Calculated properties

K8O3I2 in C2/m
functional: r2SCAN+rVV10
mean atoms-in-molecules (AIM) charge on K: 0.78 e
mean atoms-in-molecules (AIM) charge on O: -1.51 e
mean atoms-in-molecules (AIM) charge on I: -0.85 e

Mn2NiTe3 in P2_1/m
functional: r2SCAN+rVV10
volume per atom: 24.6 Å³ per atom

C13H20ClN3O2 in P-1
functional: r2SCAN+rVV10
nearest-neighbour H–N distance: 1.01 Å
nearest-neighbour C–H distance: 1.08 Å
nearest-neighbour C–O distance: 1.23 Å
nearest-neighbour C–N distance: 1.32 Å
distance between nearest carbon atoms: 1.38 Å
nearest-neighbour H–Cl distance: 2.12 Å

CaY5Pd6 in Immm
functional: DFT (r2SCAN)
number of electrons in occupied 4d states per Y atom: 2.0
DOS-weighted average of E − E_F over occupied Y 4d states: -2.42 eV
number of electrons in occupied 4d states per Pd atom: 9.3
DOS-weighted average of E − E_F over occupied Pd 4d states: -3.35 eV

Al3ZnY in I4mm
functional: DFT (r2SCAN)
reflectivity (450 nm): 58 %
reflectivity (550 nm): 59 %
reflectivity (633 nm): 59 %
reflectivity (650 nm): 59 %

Pt5NaGe2 in Immm
functional: DFT (r2SCAN)
enthalpy of formation: -0.45 eV/atom

MgHf4S8 in C2/m
functional: DFT (r2SCAN)
unscreened intraband plasma energy: 3.25 eV
lowest of the three principal unscreened plasma energies: 0.75 eV
energy of the lowest plasmon mode: 1.52 eV
transparency window width above the plasmon energy: 1.09 eV
solar energy absorption of an opaque layer: 65 %
visible light transmittance of a 10 nm film: 86 %

Pu2SeCl2 in R-3m
functional: hybrid DFT (HSE06)
calculated E_g: 0.00 eV

Ag2PdSc in Pmmn
functional: DFT (r2SCAN)
ε_2^inter(0.5 eV): 39
ε_2^inter(0.75 eV): 29
ε_2^inter(1 eV): 28
ε_2^inter(1.25 eV): 21
ε_2^inter(1.5 eV): 15
ε_2^inter(2 eV): 15

TlFe13Pr6 in I4/mcm
functional: DFT (r2SCAN)
number of electrons outside the atoms per formula unit: 0.02

Ca3AsCl3 in Pm-3m
functional: r2SCAN+rVV10
conduction-band density-of-states effective mass: 1.3 mₑ
effective density of states at the conduction band edge at 300 K: 3.8e+19 cm^-3
E_CB2 − E_CB1: 0.00 eV
valence-band hole effective mass: 0.57 mₑ
m_h* (DOS): 1.1 mₑ
valence-band effective DOS at 300 K: 3.1e+19 cm^-3

antiperovskite InTm3N
functional: DFT (r2SCAN)
mean atoms-in-molecules (AIM) charge on Tm: 1.41 e
mean atoms-in-molecules (AIM) charge on In: -2.19 e
mean atoms-in-molecules (AIM) charge on N: -2.04 e

AcAsS3 in Pna2_1
functional: r2SCAN+rVV10
calculated direct gap E_g,dir with spin-orbit coupling included: 1.49 eV

Ca2PtAg in Fm-3m
functional: DFT (r2SCAN)
unscreened intraband plasma energy: 5.35 eV
energy of the lowest plasmon mode: 9.99 eV
plasmonic figure of merit −ε′/ε″ at 633 nm: 0.92
solar energy absorption of an opaque layer: 37 %
visible light transmittance of a 10 nm film: 44 %
mean imaginary part of the interband dielectric function from 800 to 2500 nm: 18

Pb3Se2O6I2 in C2/c
functional: DFT (r2SCAN)
elastic constant C11: 67.6 GPa
elastic constant C12: 21.8 GPa
elastic constant C13: 12.6 GPa
elastic constant C22: 41.8 GPa
elastic constant C23: 8.7 GPa
elastic constant C33: 27.6 GPa

V6O11 in Cmcm
functional: r2SCAN+U
logarithmic volume derivative of the magnetic moment: 0.20
bulk modulus: 173 GPa

Cu2LaGeP in P4/nmm
functional: DFT (r2SCAN)
number of electrons in occupied 5d states per La atom: 2.3
number of electrons in occupied 4f states per La atom: 0.2
DOS-weighted average of E − E_F over occupied La 4f states: -2.25 eV
number of electrons in occupied 3d states per Cu atom: 9.7
DOS-weighted average of E − E_F over occupied Cu 3d states: -3.69 eV
number of electrons in occupied 4s states per Ge atom: 1.5

Y(HSeO3)(SeO3)·2H2O in P2_12_12_1
functional: r2SCAN+rVV10
electric field gradient V_zz at Y: -2.37 ×10²¹ V/m²
η of the EFG at Y: 0.43

Cu9S5 in R-3m
functional: DFT (r2SCAN)
volumetric mass density: 5.90 g/cm^3
experiment: Cu9S5 (digenite): density = 5.605 g/cm³ (298 K)

Bi4O5Br2 in P21
functional: r2SCAN+SOC
valence-band spin splitting: 9 meV
spin splitting Δ_CB: 36 meV
linear spin-splitting coefficient of the conduction band: 0.47 eV Å

CsCl-type TlI in Pm-3m
functional: r2SCAN+rVV10
mean atoms-in-molecules (AIM) charge on Tl: 0.61 e
mean atoms-in-molecules (AIM) charge on I: -0.61 e

AuNa5O3 in C2/m
functional: DFT (r2SCAN)
number of electrons in occupied 5d states per Au atom: 9.4
normalized first moment of the occupied Au 5d projected density of states about the VBM: -3.17 eV
number of electrons in occupied 2p states per O atom: 5.3
normalized first moment of the occupied O 2p projected density of states about the VBM: -1.32 eV

YbRh in Pm-3m
functional: DFT (r2SCAN)
remark: metallic, and in good metals electrons carry most of the heat
bulk/shear modulus ratio: 2.60
v_l: 3.69 km/s
speed of sound (transverse waves): 1.86 km/s
mean sound velocity v_m: 2.09 km/s
Debye temperature: 233 K
amorphous limit of the lattice thermal conductivity: 0.58 W/(m K)

Ca3InH2 in Cmcm
functional: DFT (r2SCAN)
absolute value of the nuclear quadrupole coupling constant of hydrogen: 0.0033 MHz
frequency of the uppermost H NQR line: 0.0029 MHz